DFT results

m-hafnium oxide, complex formed by a N interstitial defect and a N interstitial defect by r²SCAN => metastable trap level E<sub>t</sub> − E<sub>v</sub> (4+/5+) -0.30 eV, metastable trap level E<sub>t</sub> − E<sub>v</sub> (3+/4+) 0.63 eV, metastable trap level E<sub>t</sub> − E<sub>v</sub> (2+/3+) -0.30 eV, metastable trap level E<sub>t</sub> − E<sub>v</sub> (1+/2+) 1.59 eV, metastable trap level E<sub>t</sub> − E<sub>v</sub> (0/1+) 0.36 eV, metastable trap level E<sub>t</sub> − E<sub>v</sub> (3−/2−) 3.41 eV
monoclinic ZrO2 (space group P21/c), Al on Zr's site next to Cl on O's site by r²SCAN => metastable trap level E<sub>t</sub> − E<sub>v</sub> (2+/3+) -0.43 eV, metastable trap level E<sub>t</sub> − E<sub>v</sub> (1+/2+) -0.19 eV, metastable trap level E<sub>t</sub> − E<sub>v</sub> (0/1+) 0.00 eV